rev-vdW-DF2//r2SCAN+rVV10 run on Si(001)-(2×1):H surface with SB steps of the rebonded type, bare only at the reaction site, reaction Br* + H* → HBr(g) (recombinative desorption) at two neighbouring rebonded atoms at a step's foot (Ge-Br and Ge-H), 4.73 nm² surface cell (remark: r2SCAN+rVV10 missed its lab check on barriers; a state with two lone dangling bonds may have a lower, spin-polarized form; no saddle was found) finished: Ea = 2.40 eV
r2SCAN+rVV10 run on a-SiO2 with a free-OH surface coverage of 1.4 groups/nm², etch step (*O)SiF3 + HF(g) + H2O(g) → *OH + H2O(g) + SiF4(g) (HF breaking the last Si-O back bond, with H2O as the proton's relay; once the site has reacted with 2 HF), Si site with initial Si-F bond lengths of 1.56, 1.57 and 1.58 Å and Si-O of 1.59 Å, cleavage of the 1.59 Å bond, 1.45 nm² surface cell (remark: this method missed its lab check on barriers; a higher saddle may lie on the way; one patch of a glass that a learned potential made; one site of one small amorphous model; the barrier may be largely the molecule's release from another site; the saddle covers only a later part of the step; the surface is metastable, as it has a lower form) finished: activation barrier relative to the adsorbed reactants = 1.36 eV, overall energy barrier (largest increase from any state to a subsequent one, including desorption) = 2.11 eV
rev-vdW-DF2//r2SCAN+rVV10 run on clean InAs (110) facet, reaction Bi (adatom) + As (top layer) → Bi (top layer) + As (adatom) (an adatom's exchange into the top layer), 1.57 nm² surface cell (remark: not checked against measurements) finished: Ea = 0.74 eV, activation energy of the reverse reaction starting from an intermediate = 0.44 eV
rev-vdW-DF2//r2SCAN+rVV10 run on H-covered 4H-SiC(0001) with bilayer steps, apart from the reacting sites, reaction H(g) + SiH2Cl* → SiH2* + HCl(g) (abstraction by a radical) at a surface C atom at a step's edge, adjacent C-H group, surface supercell of 2.62 nm² (remark: r2SCAN+rVV10 missed its lab check on barriers) finished: activation barrier relative to the adsorbed state = 0.41 eV, apparent barrier referenced to separated reactants = 0.23 eV, Ea,rev (from adsorbed products) = 0.46 eV, overall energy barrier including desorption (largest rise from any state to a later one) = 0.41 eV
rev-vdW-DF2//r2SCAN+rVV10 run on hydroxylated m-HfO2(-111) (2.3 terminal OH nm⁻², 2.3 bridging OH nm⁻²), reaction O-H* + Sb(NMe2)3 → O-Sb(NMe2)2* + HNMe2 (first ligand exchange), 1.31 nm² surface cell (remark: r2SCAN+rVV10 missed its lab check on barriers; the barrier may be largely the molecule's release from another site) finished: activation barrier relative to the adsorbed state = 0.29 eV, apparent barrier referenced to separated reactants = -1.19 eV, Ea,rev (from adsorbed products) = 0.48 eV, overall energy barrier including desorption (largest rise from any state to a later one) = 0.29 eV
RPBE//r2SCAN+rVV10 run on non-crystalline Ta2O5 with 4.7 surface OH per nm², reaction O-Zr(NEtMe)3* + H2O → O-Zr(NEtMe)2(OH)* + HNEtMe (co-reactant's ligand exchange; following O-H* + Zr(NEtMe)4 → O-Zr(NEtMe)3* + HNEtMe; the grafted Zr is bonded to one O and one OH of the surface), 1.27 nm² surface cell (remark: r2SCAN+rVV10 missed its lab check on barriers; a barrierless path may exist; a higher saddle may lie on the way; a lower path may exist; one patch of a glass that a learned potential made; other bonds change too; the saddle covers only a later part of the step) finished: forward barrier from the beginning of the reaction path = -0.08 eV, apparent barrier referenced to separated reactants = -0.58 eV
r2SCAN+rVV10 run on amorphous AlOF, ligand transfer F* + SiBr4 → Br* + SiFBr3, which hands Br to a top Al atom (originally bonded to 4 F and 2 O), 1.39 nm² cell (remark: this method missed its lab check on barriers; a lower path may exist; one site of one small amorphous model; the barrier may be largely the molecule's release from another site; the starting site has a lower form) finished: activation barrier relative to the adsorbed state = 1.34 eV, energy of the TS referenced to the separated reactants = 0.68 eV, reverse activation barrier relative to the adsorbed products = 0.74 eV
ωB97M-V//r2SCAN+rVV10 run on clean (110) surface of GaAs, reaction H2 → H* + H* (dissociative adsorption), 1.35 nm² surface cell (remark: r2SCAN+rVV10 missed its lab check on barriers) finished: activation barrier relative to the adsorbed state = 1.52 eV, apparent barrier referenced to separated reactants = 1.41 eV, reverse barrier height Eb,rev = 1.10 eV, overall activation energy, largest rise from any state to a later one = 1.52 eV
r2SCAN+rVV10 run on diamond(100)-(2×1), with one F on each dimer atom, etch step (*C)2(*CF)CF + HF(g) → (*C)(*CF)CF2 + *CH (HF breaking the C-C back bond), 1.01 nm² cell (remark: this method missed its lab check on barriers) finished: activation barrier relative to the adsorbed reactants = 6.81 eV, ΔE‡ measured from the separated reactants = 6.69 eV, back-reaction barrier = 2.19 eV, overall activation energy (maximum energy increase from any state to any subsequent state) = 6.81 eV
r2SCAN+rVV10 run on bare θ-TaN(0001), ending in Ta, etch step CH3F(g) → CH3 (on 3 Ta) + F (on 3 Ta) (CH3F breaking its C-F bond), 0.89 nm² cell (remark: not checked against measurements; a structure isn't fully relaxed; the surface is metastable, as it has a lower form) finished: activation barrier relative to the adsorbed state = 0.46 eV, transition-state energy relative to the final state, ETS − EFS = 4.82 eV, overall energy barrier (largest energy rise from any state to any later state) = 0.46 eV
HSE06-D3(BJ)//r2SCAN+rVV10 run on non-crystalline InGaZnO4 bearing 6.9 surface OH groups per nm², reaction O-H* + Si2H6 → O-SiH3* + SiH4 (first ligand exchange), 1.16 nm² supercell (remark: r2SCAN+rVV10 missed its lab check on barriers; one patch of a glass that a learned potential made) finished: energy barrier relative to the adsorbed reactants = 1.03 eV, E(TS) − E(separated reactants) = 0.40 eV, activation barrier for the reverse reaction, starting from the adsorbed products = 1.89 eV, overall energy barrier including desorption (largest rise from any state to a subsequent one) = 1.03 eV
r2SCAN+rVV10 run on a-GeSe2, reaction Ge-Se + HCl → Ge-Cl + H-Se of one molecule with one Ge-Se bond, at the bond giving the lowest saddle point located (remark: barely checked against measurements; a learned potential made the glass; probably about 0.2 eV too low, to judge by coupled cluster on molecules) finished: activation barrier ΔE‡ referenced to the molecule's most stable precursor state at the bond = 0.67 eV